{"compound": "HfWN2", "space_group": "P-6m2", "method": "r2SCAN meta-GGA", "density of states within about 0.2 eV of the Fermi energy [states/eV per atom]": 0.116, "Hill shear modulus [GPa]": 208.9, "Young's modulus (Voigt–Reuss–Hill average) [GPa]": 513.3, "second-order elastic constant C11 [GPa]": 603.7, "second-order elastic constant C12 [GPa]": 184.1, "second-order elastic constant C13 [GPa]": 155.6}
{"compound": "TiTa2CN2", "space_group": "P-3m1, No. 164", "method": "PET-OMat-S (machine-learned potential)", "volume [Å³ per atom]": 10.6}